DFT results

r²SCAN+rVV10 predicts that orthorhombic GeMoSe5 (Immm) has a theoretical direct band gap of 0.83 eV.

HSE06 predicts that tetragonal Hg2CdI4 (I-42m) has a theoretical direct band gap of 1.88 eV and a theoretical Eg (with SOC) of 1.83 eV.

r²SCAN+U gives orthorhombic Cu3SnO5 (P212121) a theoretical direct band gap of 1.77 eV.

HSE06 gives triclinic CsCd4Fe5S12 (P1) a theoretical direct band gap of 2.17 eV.

r²SCAN+rVV10 predicts that Cu2Hg2SiSe5 (P21212) (no spin) has a theoretical direct band gap of 0.13 eV.

HSE06 predicts that monoclinic MgSiO3 (C2/m) has a theoretical direct band gap of 6.88 eV. Experiment gives MgSiO3 (enstatite, Pbca) a band gap of 8.8 eV (300 K, normal-incidence specular reflectance).

r2SCAN gives InTa3N6 (Amm2) (no spin) a theoretical direct band gap of 0.41 eV.

HSE06 gives monoclinic Cu3NiO6 (C2/m) a theoretical direct band gap of 1.82 eV and a D_calc of 5.49 g/cm3.